compound, case, theory, remark, result
zinc blende AlN with Zn on 2.08% of the cation sites and O on 2.08% of the anion sites, "stress-free, one quasi-random Al47ZnN47O cell", DFT (LDA), not checked against measurements, a-axis lattice parameter 4.345 Å
bcc Mo Σ13 (510)[001] symmetric tilt grain boundary containing S, "substituting for Mo 1.3 Å from the boundary plane, one solute atom per 0.76 nm²", DFT-r2SCAN, this method missed its lab check, E_seg relative to a substitutional site in bulk Mo (negative if bound) -2.42 eV